Computed values

S3Se4Sn4Te (#156) by r²SCAN+D3(BJ) → hole mass (harmonic mean over directions) 0.655 m_e
Sn3GeO4 (I4mm) by rev-vdW-DF2 (remark: doubtful) → hole mass (harmonic mean over directions) 1.618 m_e
Cd3Hg2MgTe8Zn2 (#5) by PBEsol+D3(BJ) → hole mass (harmonic mean over directions) 0.162 m_e, energy of mixing from Cd2HgZnTe4 and Mg2HgZnTe4 in the I-4 structure 0.076 meV/atom
BiSbS3 (Cm), sheet, 1 layer by PBE+D4 → hole mass (harmonic mean over directions) 1.569 m_e
GeO4Si (#5) by PBE (remark: doubtful) → hole mass (harmonic mean over directions) 2.766 m_e
antimony selenide (#62) by r²SCAN+D3(BJ) → hole mass (harmonic mean over directions) 0.425 m_e
Al4InN6Y (#8) by PBE → hole mass (harmonic mean over directions) 1.340 m_e
Tl6SiGeF14 (Cmmm) by RPBE (remark: doubtful) → hole mass (harmonic mean over directions) 1.189 m_e
triarsenic acid (#2), sheet, 1 layer by rev-vdW-DF2 → hole mass (harmonic mean over directions) 4.026 m_e
AlInN5Y3 (#44) by r²SCAN → hole mass (harmonic mean over directions) 0.524 m_e
Al4As3P (#215) by RPBE → hole mass (harmonic mean over directions) 0.261 m_e
Hf2SSe3 (#8) by PBEsol (remark: doubtful: the gap is so narrow that the bands may be inverted) → hole mass (harmonic mean over directions) 0.241 m_e
Cd6S3SeTe2 (#157) by PBE → hole mass (harmonic mean over directions) 0.171 m_e, shear modulus (Hill average) 14.78 GPa, Young's modulus (Hill average) 39.84 GPa, highest zone-centre vibration of the computed cell 245.7 cm⁻¹, energy of mixing from Cd2SSe and Cd2STe in the P3m1 structure -0.415 meV/atom, Poisson's ratio (Hill average) 0.348
SnSiO4 (P21) by LAK (remark: doubtful) → hole mass (harmonic mean over directions) 4.870 m_e
GaInP2 (#38) by PBE → hole mass (harmonic mean over directions) 0.152 m_e
AlGa3N8Y4 (#6) by LAK → hole mass (harmonic mean over directions) 1.869 m_e